Simulation summary

When Mg2Sc3AlO8 (R-3m) is calculated with r2SCAN, the mean lattice thermal conductivity at 300 K is 19.98 W/(m K), the lattice thermal conductivity across the c axis at 300 K is 20.38 W/(m K), the lattice thermal conductivity along the c axis at 300 K is 19.17 W/(m K) and the mean lattice thermal conductivity at 300 K with a single isotope of each element is 20.09 W/(m K). When zinc-blende BeSe (F-43m) (+3% biaxial strain in the (001) plane) is calculated with PET-OMat-S (machine-learned potential), the mean lattice thermal conductivity at 300 K is 82.89 W/(m K), the lattice thermal conductivity across the c axis at 300 K is 83.36 W/(m K), the lattice thermal conductivity along the c axis at 300 K is 81.92 W/(m K) and the mean lattice thermal conductivity at 300 K with a single isotope of each element is 173.1 W/(m K). When antiperovskite Mg3NBi (at 15 GPa) is calculated with PET-OMat-S+D3(BJ) (machine-learned potential), the mean lattice thermal conductivity at 300 K is 12.91 W/(m K) and the mean lattice thermal conductivity at 300 K with a single isotope of each element is 13.52 W/(m K). When half-Heusler MgNaP is calculated with PET-OMAD-S+D3(BJ) (machine-learned potential), the mean lattice thermal conductivity at 300 K is 7.932 W/(m K) and the mean lattice thermal conductivity at 300 K with a single isotope of each element is 8.059 W/(m K).